{"compound": "Al in place of Hf at the 180° domain wall on (010) in polar orthorhombic (Pca21) HfO2", "system": "with the tetragonal pattern reversed and the polar layers in register, which is locally Pbca, at -2% biaxial strain across the polar axis, charge -1, defect at (0, 0, 0) of the non-polar parent's cell, one defect per 52 Å² of wall, wall moving with oxygen crossing the cation plane", "method": "HSE06 on r²SCAN+rVV10 geometries", "remark": "not checked against measurements", "intrinsic domain-wall motion barrier (no defect) for the same wall area [eV]": 0.831}
{"compound": "Sm in place of Hf at the 180° domain wall on (010) in polar orthorhombic (Pca21) Hf0.5Zr0.5O2", "system": "with the tetragonal pattern reversed and the polar layers in register, which is locally Pbca, cations ordered in planes that alternate along c, charge -1, defect at (0, 0, 0) of the non-polar parent's cell, one defect per 53 Å² of wall, wall moving with oxygen crossing the cation plane", "method": "r²SCAN on r²SCAN+rVV10 geometries", "remark": "not checked against measurements", "intrinsic domain-wall motion barrier (no defect) for the same wall area [eV]": 0.774}
{"compound": "O on the N site at the 180° domain boundary on the (213̄0) plane in wurtzite AlN", "system": "an IDB* with a kink every 2½ cells, whose step moves those kinks, charge +1, one defect per 82 Å² of wall", "method": "PBEsol on r²SCAN+rVV10 geometries", "remark": "not checked against measurements", "intrinsic domain-wall motion barrier (no defect) for the same wall area [eV]": 0.940}
{"compound": "a vacancy of O at the 180° domain wall on (100) in polar orthorhombic (Pca21) Hf0.5Zr0.5O2", "system": "with the tetragonal pattern kept and the polar layers in register, cations ordered in planes that alternate along c, charge +2, defect at (0.25, 0.25, 0.25) of the non-polar parent's cell, 4-fold O site, one defect per 51 Å² of wall, wall moving with oxygen staying in its cation tetrahedron", "method": "HSE06 on r²SCAN+rVV10 geometries", "remark": "not checked against measurements; depends on the cell's width", "intrinsic domain-wall motion barrier (no defect) for the same wall area [eV]": 0.297}